When Ta₃BiO₉ (P2₁/m) is calculated with r2SCAN, the atomic volume is 13 A^3/atom.

We ran HSE06 on TlBa16Cu31O32 (C2/m) and found that its atomic volume is 17 A^3/atom.